Calculated properties

| Formula | Symmetry | System | Theory | Remark | Result |
|---|---|---|---|---|---|
| SiGe | P3m1 | +3.6% uniaxial strain along [11-20], other dimensions held | PET-OMat-S (machine-learned potential) | - | ΔE vs. the undeformed cell 12.03 meV per atom; uniaxial tensile stress (negative in compression) 4.704 GPa |
| Bi₅SbTe₆ | #156 | +1.5% biaxial strain in the (0001) plane, other dimensions held | GFN1-xTB (tight binding) | - | ΔE vs. the undeformed cell 5.565 meV per atom; average in-plane normal stress (+ tensile, − compressive) 1.851 GPa |
| NbMoCN | #5 | -3% biaxial strain in the (001) plane, other dimensions held | SevenNet-0 (machine-learned potential) | - | ΔE vs. the undeformed cell 45.00 meV per atom; average in-plane normal stress (+ tensile, − compressive) -23.65 GPa |
| BaSrTi2O6 | Amm2 | -0.5% biaxial strain in the (010) plane | rigid-ion Morse (force field) | doubtful | ΔE vs. the undeformed cell 0.678 meV per atom; average in-plane normal stress (+ tensile, − compressive) -1.773 GPa |
| SnSiO₄ | #4 | +3.6% uniaxial strain along [100], other dimensions held | MACE-MPA-0 (machine-learned potential) | - | ΔE vs. the undeformed cell 3.749 meV per atom; uniaxial tensile stress (negative in compression) 2.151 GPa |
| β-Sn₃N₄ | #176 | -2% biaxial strain in the (11-20) plane | DFT-LDA | - | ΔE vs. the undeformed cell 8.565 meV per atom; average in-plane normal stress (+ tensile, − compressive) -4.391 GPa |
| LaAlSi | #109 | -1.2% biaxial strain in the (001) plane | DFT-LDA | - | ΔE vs. the undeformed cell 3.307 meV per atom; average in-plane normal stress (+ tensile, − compressive) -2.095 GPa |
| Al₂PAs | #6 | -0.8% uniaxial strain along [010] | GGA-PBE | - | ΔE vs. the undeformed cell 0.532 meV per atom; uniaxial tensile stress (negative in compression) -0.931 GPa |
| Sb₂Te₃ | #166 | -0.5% biaxial strain in the (0001) plane | CHGNet 0.3.0+D3(BJ) (machine-learned potential) | - | ΔE vs. the undeformed cell 0.086 meV per atom; average in-plane normal stress (+ tensile, − compressive) -0.092 GPa |
| SnSi₄C₅ | #156 | +2% uniaxial strain along [0001], other dimensions held | GFN1-xTB (tight binding) | - | ΔE vs. the undeformed cell 5.973 meV per atom; uniaxial tensile stress (negative in compression) 8.056 GPa |
| Bi₂Te₂S | #166 | +1.6% biaxial strain in the (0001) plane, other dimensions held | PBE+D3(BJ) | - | ΔE vs. the undeformed cell 4.470 meV per atom; average in-plane normal stress (+ tensile, − compressive) 1.549 GPa |
| Nb₂W₂Mo | #8 | +3% biaxial strain in the (001) plane | PET-OMat-S (machine-learned potential) | - | ΔE vs. the undeformed cell 27.62 meV per atom; average in-plane normal stress (+ tensile, − compressive) 9.032 GPa |